MoNiAg2Al6 (Amm2), uniaxial strain ∥ [100]: -2% | HSE06 | theoretical band gap 0.00 eV
HfZrMoS6 (P-31m) | HSE06+D3(BJ) | theoretical band gap 0.00 eV